Computed values

r2SCAN+rVV10 predicts that YBiTe (P4/nmm, tetragonal) has a calculated density of 7.97 g/cm³, a formation energy with respect to competing phases of -13 meV per atom, an energy of cohesion of 4.33 eV/atom and a density of states at the Fermi energy of 0.12 per eV per atom.